Compound	Space group	System	Method	Remark	Surface energy per unit area [J/m2]
(11-20)-oriented Cd1 Cl6 Cs1 Tl1 surface	P312	film thickness 10.2 Å	r2SCAN meta-GGA	-	0.17
(010)-oriented S1 Se2 Te2 Zn5 surface	Cm	film thickness 4.1 Å	r2SCAN meta-GGA	-	0.29
(10-10)-oriented In1 Mg1 Ni2 surface	P6_3/mmc	film thickness 3.7 Å	r2SCAN meta-GGA	-	1.68
(010)-oriented Hf2 O1 surface	Pnnm	film thickness 8.5 Å	r²SCAN+D3(BJ)	-	3.09
ZrNbMn4	P-3m1	(10-10) surface, 4.2 Å film	PET-OMat-S (machine-learned potential)	-	2.44
(100)-oriented Ga1 Ti3 Zn2 surface	Cmmm	film thickness 7.9 Å	DFT-LDA	doubtful: it includes the strain energy of another functional's geometry	2.00
ZrTiSi	P4/nmm	(100) surface, 9.4 Å film	r2SCAN meta-GGA	-	2.30
(100)-oriented CrB-type MnB surface	-	film thickness 8.7 Å	DFT-LDA	doubtful: it includes the strain energy of another functional's geometry	4.38